Simulation summary

| Crystal | Space group | System | Theory | a-axis lattice constant [Å] | Unit cell dimension b [Å] | c [Å] | Volumetric mass density [g/cm³] | avg. NN distance rNN [Å] | Shortest Zr–X distance (X in the first shell) [Å] |
|---|---|---|---|---|---|---|---|---|---|
| ZrSnPt2Se8 | #1 | +2% equibiaxial strain in (001) | r2SCAN+rVV10 | 7.250 | 7.258 | 13.14 | 6.892 | 2.559 | 2.601 |